DFT results

cubic NiCa (Pm$\bar{3}$m); r2SCAN meta-GGA; formation energy 0.12 eV/atom